PBEsol+DMFT run on TiTaSe4 (P-1) finished: largest screened d-shell local moment in the paramagnetic phase = 0.150 Bohr magnetons, maximum short-time (τ = 0) d-shell moment = 1.512 Bohr magnetons, quasiparticle mass enhancement factor m*/mb = 1.091